Simulation summary

bare Ru(0001), reaction Hf(NEtMe)4 → Hf(NEtMe)3* + NEtMe* (Hf(NEtMe)4 = tetrakis(ethylmethylamido)hafnium) at a full inhibitor layer of ethanol (bound by EtOH → C2H5O* + ½ H2; 5.7 per nm²), less one molecule per cell,, 1.57 nm² cell by r2SCAN+rVV10 (remark: not checked against measurements; a product has no bond to the surface, and might desorb; includes a rearrangement of the surface; the inhibitors move aside, over an unknown barrier) -> E(adsorbed products) − E(separated reactants) -1.21 eV
elementary step MoOCl3* + Zn* → MoOCl2* + ZnCl* on Mo(110) by optB88-vdW//rev-vdW-DF2 (remark: this method puts whole depositions too far uphill) -> ΔrE for separately adsorbed species 0.20 eV